Computed values

γ-InSe (R3m) with Cl on 2% of the Se sites (3.4×10²⁰ cm⁻³), bulk layered crystal, periodic array of neutral dopants, site beside 3 In (in its layer's upper half, along z), at the undoped r2SCAN+rVV10 lattice, no spin-orbit coupling; r2SCAN on r2SCAN+rVV10 geometries (remark: not checked against measurements); number of free electrons donated by each dopant atom 1
SnO2 (P42/mnm) with I on 2.08% of the O sites (1.1×10²¹ cm⁻³), periodic array of neutral dopants, at the undoped r2SCAN lattice, site symmetry m, no spin-orbit coupling; TASK on r2SCAN geometries (remark: not checked against measurements; another form is close in energy, and other methods may prefer it); number of free electrons donated by each dopant atom 1
Br_S-doped wurtzite CdS (P63mc, 2.78% of S sites, 5.5×10²⁰ cm⁻³), regular array of uncharged dopant atoms, r2SCAN+rVV10-optimized cell of the undoped host, spin-orbit effects omitted; LAK on r2SCAN geometries (remark: not checked against measurements); number of free electrons donated by each dopant atom 1
Cl_Se-doped wurtzite CdSe (P63mc, 1.39% of Se sites, 2.4×10²⁰ cm⁻³), regular array of uncharged dopant atoms, r2SCAN+rVV10-optimized cell of the undoped host, spin-orbit effects omitted; LAK on r2SCAN geometries (remark: not checked against measurements); number of free electrons donated by each dopant atom 1
substitutionally Al-doped Zn2SnO4 (P4122) (6.25% of Zn sites, 1.5×10²¹ cm⁻³), periodic neutral impurity centers of point group 2, first coordination shell of 6 O, pristine r2SCAN lattice vectors, non-SOC calculation; HSE06 on r2SCAN geometries (remark: not checked against measurements); number of free electrons donated by each dopant atom 1; calculated host E_g without dopants 3.226 eV
substitutionally Sb-doped Zn2SnO4 (P4122) (25% of Sn sites, 3.1×10²¹ cm⁻³), periodic dopants in charge state q = 0, undoped lattice parameters from r2SCAN, w/o SOC; HSE06 on r2SCAN geometries (remark: not checked against measurements); number of free electrons donated by each dopant atom 1; calculated host E_g without dopants 3.228 eV
BAs (F-43m) with Te replacing 1.56% of the As atoms (5.7×10²⁰ cm⁻³), periodic dopants in charge state q = 0, undoped lattice parameters from r2SCAN, w/o SOC; LAK on r2SCAN geometries (remark: not checked against measurements); number of free electrons donated by each dopant atom 1
MgZnO2 (Pmc21) with In on 3.12% of the Mg sites (6.6×10²⁰ cm⁻³), ordered alloy, periodic array of neutral dopants, at the undoped r2SCAN lattice, no spin-orbit coupling; r2SCAN meta-GGA (remark: not checked against measurements); number of free electrons donated by each dopant atom 1
SnO2 (P42/mnm) doped on the O site at an atomic ratio Br/(Br + O) = 1.04% (5.7×10²⁰ cm⁻³), periodically arranged neutral dopants, cell fixed to the undoped r2SCAN one, site point group mm2, spin-orbit interaction omitted; TASK on r2SCAN geometries (remark: not checked against measurements; another form is close in energy, and other methods may prefer it); number of free electrons donated by each dopant atom 1